{"formula": "monoclinic HfO2", "case": "hydrogen interstitial defect (H_i), [defect] = 1×10²⁰ cm⁻³, q = +1, ignoring scattering from mobile carriers", "xc": "HSE06 (partly with r2SCAN force constants) + T-matrix and Boltzmann transport", "remark": "the same calculation in r2SCAN missed its lab check on dopants that give free carriers; the defect's scattering is probably a little low; the host's anharmonic force constants fit less well than usual", "average phonon-defect scattering rate at 1.5 THz [ns⁻¹]": 0.40, "average phonon-defect scattering rate at 2 THz [ns⁻¹]": 1.4, "average phonon-defect scattering rate at 3 THz [ns⁻¹]": 9.9, "average phonon-defect scattering rate at 4 THz [ns⁻¹]": 23, "average phonon-defect scattering rate at 6 THz [ns⁻¹]": 41, "average phonon-defect scattering rate at 8 THz [ns⁻¹]": 50}
{"formula": "GaN (gallium nitride)", "case": "fluorine interstitial defect (F_i), [defect] = 1×10²⁰ cm⁻³, q = -1, ignoring scattering from mobile carriers", "xc": "HSE06 (partly with r2SCAN force constants) + T-matrix and Boltzmann transport", "remark": "the same calculation in r2SCAN missed its lab check on dopants that give free carriers; the defect's scattering is probably a little low", "average phonon-defect scattering rate at 1 THz [ns⁻¹]": 0.055, "average phonon-defect scattering rate at 1.5 THz [ns⁻¹]": 0.27, "average phonon-defect scattering rate at 2 THz [ns⁻¹]": 0.84, "average phonon-defect scattering rate at 3 THz [ns⁻¹]": 4.1, "average phonon-defect scattering rate at 4 THz [ns⁻¹]": 14, "average phonon-defect scattering rate at 6 THz [ns⁻¹]": 29}
{"formula": "ZnO (zinc oxide)", "case": "lanthanum on the zinc site (LaZn), [defect] = 1×10²⁰ cm⁻³, q = +1, ignoring scattering from mobile carriers", "xc": "r2SCAN + T-matrix and Boltzmann transport", "remark": "this method missed its lab check on dopants that give free carriers; the defect's scattering is probably a little low; the longest shear waves are probably too slow", "average phonon-defect scattering rate at 0.5 THz [ns⁻¹]": 0.25, "average phonon-defect scattering rate at 1 THz [ns⁻¹]": 6.3}
{"formula": "tetragonal rutile SnO2", "case": "boron on the tin site (BSn), 1×10²⁰ cm⁻³ defects in the -1 charge state, B displaced on relaxation into an interstitial–vacancy-like pair, without phonon–carrier scattering", "xc": "HSE06 (partly with r2SCAN force constants) + T-matrix and Boltzmann transport", "remark": "the same calculation in r2SCAN missed its lab check on dopants that give free carriers; the defect's scattering is probably a little low", "average phonon-defect scattering rate at 1.5 THz [ns⁻¹]": 4.4, "average phonon-defect scattering rate at 2 THz [ns⁻¹]": 16, "average phonon-defect scattering rate at 3 THz [ns⁻¹]": 110, "average phonon-defect scattering rate at 4 THz [ns⁻¹]": 120, "average phonon-defect scattering rate at 6 THz [ns⁻¹]": 170, "average phonon-defect scattering rate at 8 THz [ns⁻¹]": 120}
{"formula": "4H-SiC", "case": "vacancy on the Si sublattice, 4H structure, h site of the Si sublattice, defect charge +2, 1 × 10^20 defects per cm³, scattering by free carriers omitted", "xc": "r2SCAN + T-matrix and Boltzmann transport", "remark": "this method missed its lab check on dopants that give free carriers; the defect's scattering is probably a little low; the change in the bonds probably reaches beyond the atoms calculated; a lower structure may have been missed; this charge state may not be the stable one; sensitive to a small gap between the defect's levels", "average phonon-defect scattering rate at 2 THz [ns⁻¹]": 1.8, "average phonon-defect scattering rate at 3 THz [ns⁻¹]": 9.3, "average phonon-defect scattering rate at 4 THz [ns⁻¹]": 30, "average phonon-defect scattering rate at 6 THz [ns⁻¹]": 150, "average phonon-defect scattering rate at 8 THz [ns⁻¹]": 260, "average phonon-defect scattering rate at 12 THz [ns⁻¹]": 160}
{"formula": "AlAs (aluminum arsenide)", "case": "boron interstitial defect (B_i), [defect] = 1×10²⁰ cm⁻³, q = +1, ignoring scattering from mobile carriers", "xc": "PBEsol (partly with r2SCAN force constants) + T-matrix and Boltzmann transport", "remark": "the same calculation in r2SCAN missed its lab check on dopants that give free carriers; the defect's scattering is probably a little low; from a small supercell, whose images affect the defect strongly; rough, as a distortion around the defect is nearly unstable; rough, as it relaxed to another structure than r2SCAN's; that move may be an artifact of one k-point", "average phonon-defect scattering rate at 0.5 THz [ns⁻¹]": 0.054, "average phonon-defect scattering rate at 1 THz [ns⁻¹]": 31, "average phonon-defect scattering rate at 1.5 THz [ns⁻¹]": 7.0, "average phonon-defect scattering rate at 2 THz [ns⁻¹]": 17, "average phonon-defect scattering rate at 3 THz [ns⁻¹]": 88, "average phonon-defect scattering rate at 4 THz [ns⁻¹]": 77}
{"formula": "baddeleyite (ZrO2)", "case": "vacancy on the O sublattice, four-coordinate oxygen site, q = +2, without phonon-carrier scattering, defect density 1 × 10²⁰ cm⁻³", "xc": "PBEsol (partly with r2SCAN force constants) + T-matrix and Boltzmann transport", "remark": "the same calculation in r2SCAN missed its lab check on dopants that give free carriers; the defect's scattering is probably a little low; the host's anharmonic force constants fit less well than usual; a lower structure may have been missed; this charge state may not be the stable one", "average phonon-defect scattering rate at 1.5 THz [ns⁻¹]": 2.7, "average phonon-defect scattering rate at 2 THz [ns⁻¹]": 9.0, "average phonon-defect scattering rate at 3 THz [ns⁻¹]": 99, "average phonon-defect scattering rate at 4 THz [ns⁻¹]": 120, "average phonon-defect scattering rate at 6 THz [ns⁻¹]": 140, "average phonon-defect scattering rate at 8 THz [ns⁻¹]": 130}
{"formula": "β-Si3N4", "case": "niobium on the silicon site (NbSi), [defect] = 1×10²⁰ cm⁻³, q = +1, ignoring scattering from mobile carriers", "xc": "HSE06 (partly with r2SCAN force constants) + T-matrix and Boltzmann transport", "remark": "the same calculation in r2SCAN missed its lab check on dopants that give free carriers; the defect's scattering is probably a little low; this method makes the pure crystal's conductivity far too high", "average phonon-defect scattering rate at 2 THz [ns⁻¹]": 2.4, "average phonon-defect scattering rate at 3 THz [ns⁻¹]": 43, "average phonon-defect scattering rate at 4 THz [ns⁻¹]": 180, "average phonon-defect scattering rate at 6 THz [ns⁻¹]": 180, "average phonon-defect scattering rate at 8 THz [ns⁻¹]": 130, "average phonon-defect scattering rate at 12 THz [ns⁻¹]": 110}
{"formula": "AlN (aluminum nitride)", "case": "antimony on the aluminum site (SbAl), [defect] = 1×10²⁰ cm⁻³, q = -2, ignoring scattering from mobile carriers", "xc": "r2SCAN + T-matrix and Boltzmann transport", "remark": "this method missed its lab check on dopants that give free carriers; the defect's scattering is probably a little low", "average phonon-defect scattering rate at 2 THz [ns⁻¹]": 26, "average phonon-defect scattering rate at 3 THz [ns⁻¹]": 85, "average phonon-defect scattering rate at 4 THz [ns⁻¹]": 310, "average phonon-defect scattering rate at 6 THz [ns⁻¹]": 190, "average phonon-defect scattering rate at 8 THz [ns⁻¹]": 200, "average phonon-defect scattering rate at 12 THz [ns⁻¹]": 190}
{"formula": "zinc-blende AlP", "sg": "F-43m", "case": "As on P's site, neutral, 1e20 defects/cm³", "xc": "r2SCAN + T-matrix and Boltzmann transport", "remark": "this method missed its lab check", "average phonon-defect scattering rate at 1 THz [ns⁻¹]": 0.10, "average phonon-defect scattering rate at 1.5 THz [ns⁻¹]": 0.65, "average phonon-defect scattering rate at 2 THz [ns⁻¹]": 3.1, "average phonon-defect scattering rate at 3 THz [ns⁻¹]": 68, "average phonon-defect scattering rate at 4 THz [ns⁻¹]": 71, "average phonon-defect scattering rate at 6 THz [ns⁻¹]": 40}
{"formula": "AlSb (aluminum antimonide)", "case": "germanium on the antimony site (GeSb), [defect] = 1×10²⁰ cm⁻³, q = -1, ignoring scattering from mobile carriers", "xc": "PBEsol (partly with r2SCAN force constants) + T-matrix and Boltzmann transport", "remark": "the same calculation in r2SCAN missed its lab check on dopants that give free carriers; the defect's scattering is probably a little low", "average phonon-defect scattering rate at 0.5 THz [ns⁻¹]": 0.016, "average phonon-defect scattering rate at 1 THz [ns⁻¹]": 0.34, "average phonon-defect scattering rate at 1.5 THz [ns⁻¹]": 3.0, "average phonon-defect scattering rate at 2 THz [ns⁻¹]": 12, "average phonon-defect scattering rate at 3 THz [ns⁻¹]": 15}
{"formula": "cubic BAs", "sg": "F-43m", "case": "P on As's site, neutral, 1e20 defects/cm³", "xc": "PBEsol (partly with r2SCAN force constants) + T-matrix and Boltzmann transport", "remark": "the same calculation in r2SCAN missed its lab check", "average phonon-defect scattering rate at 1.5 THz [ns⁻¹]": 0.084, "average phonon-defect scattering rate at 2 THz [ns⁻¹]": 0.27, "average phonon-defect scattering rate at 3 THz [ns⁻¹]": 1.4, "average phonon-defect scattering rate at 4 THz [ns⁻¹]": 6.9, "average phonon-defect scattering rate at 6 THz [ns⁻¹]": 44, "average phonon-defect scattering rate at 8 THz [ns⁻¹]": 46}
{"formula": "C", "sg": "Fd-3m", "case": "Gd on C's site, charge -1, no free-carrier scattering, 1e20 defects/cm³", "xc": "PBEsol (partly with r2SCAN force constants) + T-matrix and Boltzmann transport", "remark": "the same calculation in r2SCAN missed its lab check on dopants that give free carriers; from a small supercell, whose images affect the defect strongly", "average phonon-defect scattering rate at 4 THz [ns⁻¹]": 45, "average phonon-defect scattering rate at 6 THz [ns⁻¹]": 24, "average phonon-defect scattering rate at 8 THz [ns⁻¹]": 36, "average phonon-defect scattering rate at 12 THz [ns⁻¹]": 96, "average phonon-defect scattering rate at 16 THz [ns⁻¹]": 180, "average phonon-defect scattering rate at 24 THz [ns⁻¹]": 140}
{"formula": "InAs (indium arsenide)", "case": "gallium on the indium site (GaIn), neutral defects at 1e20 cm⁻³", "xc": "PBEsol (partly with r2SCAN force constants) + T-matrix and Boltzmann transport", "remark": "the same calculation in r2SCAN missed its lab check; the host's gap nearly or wholly closes in this functional", "average phonon-defect scattering rate at 0.5 THz [ns⁻¹]": 0.030, "average phonon-defect scattering rate at 1 THz [ns⁻¹]": 1.2, "average phonon-defect scattering rate at 1.5 THz [ns⁻¹]": 21, "average phonon-defect scattering rate at 2 THz [ns⁻¹]": 35}
{"formula": "GaP (gallium phosphide)", "case": "silicon on the phosphorus site (SiP), [defect] = 1×10²⁰ cm⁻³, q = -1, ignoring scattering from mobile carriers", "xc": "HSE06 (partly with r2SCAN force constants) + T-matrix and Boltzmann transport", "remark": "the same calculation in r2SCAN missed its lab check on dopants that give free carriers; the defect's scattering is probably a little low", "average phonon-defect scattering rate at 0.5 THz [ns⁻¹]": 0.00079, "average phonon-defect scattering rate at 1 THz [ns⁻¹]": 0.014, "average phonon-defect scattering rate at 1.5 THz [ns⁻¹]": 0.096, "average phonon-defect scattering rate at 2 THz [ns⁻¹]": 0.56, "average phonon-defect scattering rate at 3 THz [ns⁻¹]": 16}
{"formula": "BN", "sg": "F-43m", "case": "tantalum on the boron site (TaB), neutral defect with 2 unpaired electrons, concentration 1 × 10²⁰ cm⁻³", "xc": "PBEsol (partly with r2SCAN force constants) + T-matrix and Boltzmann transport", "remark": "the same calculation in r2SCAN missed its lab check; leaves out scattering by the defect's spin or reorientation; rough, as a distortion around the defect is nearly unstable; the force constants are rough", "average phonon-defect scattering rate at 3 THz [ns⁻¹]": 5.1, "average phonon-defect scattering rate at 4 THz [ns⁻¹]": 7.7, "average phonon-defect scattering rate at 6 THz [ns⁻¹]": 19, "average phonon-defect scattering rate at 8 THz [ns⁻¹]": 43, "average phonon-defect scattering rate at 12 THz [ns⁻¹]": 120, "average phonon-defect scattering rate at 16 THz [ns⁻¹]": 130}
{"formula": "bixbyite In2O3", "sg": "Ia-3", "case": "copper on the indium site (CuIn), In(S6) site, q = +2, without phonon-carrier scattering, n_def = 1e20 cm⁻³", "xc": "r2SCAN + T-matrix and Boltzmann transport", "remark": "this method missed its lab check on dopants that give free carriers; the defect's scattering is probably a little low; sensitive to a small gap between the defect's levels", "average phonon-defect scattering rate at 0.5 THz [ns⁻¹]": 0.062, "average phonon-defect scattering rate at 1 THz [ns⁻¹]": 0.77, "average phonon-defect scattering rate at 1.5 THz [ns⁻¹]": 2.9, "average phonon-defect scattering rate at 2 THz [ns⁻¹]": 7.1, "average phonon-defect scattering rate at 3 THz [ns⁻¹]": 40, "average phonon-defect scattering rate at 4 THz [ns⁻¹]": 62}
{"formula": "sapphire (Al2O3)", "case": "indium on the aluminum site (InAl), neutral defects at 1e20 cm⁻³", "xc": "HSE06 (partly with r2SCAN force constants) + T-matrix and Boltzmann transport", "remark": "the same calculation in r2SCAN missed its lab check", "average phonon-defect scattering rate at 2 THz [ns⁻¹]": 1.3, "average phonon-defect scattering rate at 3 THz [ns⁻¹]": 14, "average phonon-defect scattering rate at 4 THz [ns⁻¹]": 200, "average phonon-defect scattering rate at 6 THz [ns⁻¹]": 120, "average phonon-defect scattering rate at 8 THz [ns⁻¹]": 92, "average phonon-defect scattering rate at 12 THz [ns⁻¹]": 110}
{"formula": "tetragonal GeO2", "case": "aluminum on the germanium site (AlGe), [defect] = 1×10²⁰ cm⁻³, q = -1, ignoring scattering from mobile carriers", "xc": "HSE06 (partly with r2SCAN force constants) + T-matrix and Boltzmann transport", "remark": "the same calculation in r2SCAN missed its lab check on dopants that give free carriers; the defect's scattering is probably a little low", "average phonon-defect scattering rate at 1.5 THz [ns⁻¹]": 0.081, "average phonon-defect scattering rate at 2 THz [ns⁻¹]": 0.23, "average phonon-defect scattering rate at 3 THz [ns⁻¹]": 1.1, "average phonon-defect scattering rate at 4 THz [ns⁻¹]": 4.2, "average phonon-defect scattering rate at 6 THz [ns⁻¹]": 40, "average phonon-defect scattering rate at 8 THz [ns⁻¹]": 64}
{"formula": "InP (indium phosphide)", "case": "bismuth on the phosphorus site (BiP), neutral defects at 1e20 cm⁻³", "xc": "r2SCAN + T-matrix and Boltzmann transport", "remark": "this method missed its lab check", "average phonon-defect scattering rate at 0.5 THz [ns⁻¹]": 0.18, "average phonon-defect scattering rate at 1 THz [ns⁻¹]": 17, "average phonon-defect scattering rate at 1.5 THz [ns⁻¹]": 54, "average phonon-defect scattering rate at 2 THz [ns⁻¹]": 46, "average phonon-defect scattering rate at 3 THz [ns⁻¹]": 38}
{"formula": "zinc-blende GeSi", "case": "niobium on the germanium site (NbGe), ordered supercell, defect charge +1, Nb displaced from the lattice site after relaxation, defect density 1e20 cm^-3, excluding scattering by free carriers", "xc": "PBEsol (partly with r2SCAN force constants) + T-matrix and Boltzmann transport", "remark": "the same calculation in r2SCAN missed its lab check on dopants that give free carriers; from a small supercell, whose images affect the defect strongly; the real, disordered material conducts heat much less well", "average phonon-defect scattering rate at 0.5 THz [ns⁻¹]": 0.045, "average phonon-defect scattering rate at 1 THz [ns⁻¹]": 0.79, "average phonon-defect scattering rate at 1.5 THz [ns⁻¹]": 5.2, "average phonon-defect scattering rate at 2 THz [ns⁻¹]": 43, "average phonon-defect scattering rate at 3 THz [ns⁻¹]": 84, "average phonon-defect scattering rate at 4 THz [ns⁻¹]": 78}
{"formula": "ZnInGaO4", "sg": "R3m", "case": "Fe on In's site, ordered model, charge +2, 3 unpaired electrons, no free-carrier scattering, 1e20 defects/cm³", "xc": "PBEsol (partly with r2SCAN force constants) + T-matrix and Boltzmann transport", "remark": "the same calculation in r2SCAN missed its lab check on dopants that give free carriers; the defect's scattering is probably a little low; leaves out scattering by the defect's spin or reorientation; the change in the bonds probably reaches beyond the atoms calculated; the real, disordered material conducts heat much less well", "average phonon-defect scattering rate at 0.5 THz [ns⁻¹]": 0.068, "average phonon-defect scattering rate at 1 THz [ns⁻¹]": 0.92, "average phonon-defect scattering rate at 1.5 THz [ns⁻¹]": 4.7, "average phonon-defect scattering rate at 2 THz [ns⁻¹]": 27, "average phonon-defect scattering rate at 3 THz [ns⁻¹]": 50, "average phonon-defect scattering rate at 4 THz [ns⁻¹]": 92}
{"formula": "wurtzite BeO", "sg": "P6_3mc", "case": "nitrogen on the oxygen site (NO), [defect] = 1×10²⁰ cm⁻³, q = -1, ignoring scattering from mobile carriers", "xc": "HSE06 (partly with r2SCAN force constants) + T-matrix and Boltzmann transport", "remark": "the same calculation in r2SCAN missed its lab check on dopants that give free carriers; the defect's scattering is probably a little low; the change in the bonds probably reaches beyond the atoms calculated", "average phonon-defect scattering rate at 3 THz [ns⁻¹]": 0.027, "average phonon-defect scattering rate at 4 THz [ns⁻¹]": 0.11, "average phonon-defect scattering rate at 6 THz [ns⁻¹]": 0.75, "average phonon-defect scattering rate at 8 THz [ns⁻¹]": 2.6, "average phonon-defect scattering rate at 12 THz [ns⁻¹]": 23, "average phonon-defect scattering rate at 16 THz [ns⁻¹]": 21}
{"formula": "diamond-cubic Ge", "sg": "Fd-3m", "case": "Se on Ge's site, charge +1, 1 unpaired electron, no free-carrier scattering, 1e20 defects/cm³", "xc": "HSE06 (partly with r2SCAN force constants) + T-matrix and Boltzmann transport", "remark": "the same calculation in r2SCAN missed its lab check on dopants that give free carriers; leaves out scattering by the defect's spin or reorientation; from a small supercell, whose images affect the defect strongly", "average phonon-defect scattering rate at 0.5 THz [ns⁻¹]": 0.097, "average phonon-defect scattering rate at 1 THz [ns⁻¹]": 1.9, "average phonon-defect scattering rate at 1.5 THz [ns⁻¹]": 16, "average phonon-defect scattering rate at 2 THz [ns⁻¹]": 69, "average phonon-defect scattering rate at 3 THz [ns⁻¹]": 29, "average phonon-defect scattering rate at 4 THz [ns⁻¹]": 28}